{"formula": "Rh4CuGa3", "sg": "Pmmm", "xc": "DFT-r2SCAN", "DOS at the Fermi level [per eV per atom]": 0.42}
{"formula": "Rh3CaGe2", "sg": "P6/mmm", "xc": "DFT-r2SCAN", "DOS at the Fermi level [per eV per atom]": 0.36}
{"formula": "La3Sb2Te", "sg": "P-3m1", "xc": "r2SCAN+rVV10", "DOS at the Fermi level [per eV per atom]": 0.34}
{"formula": "SrRh2Sb", "sg": "R-3m", "xc": "DFT-r2SCAN", "DOS at the Fermi level [per eV per atom]": 0.50}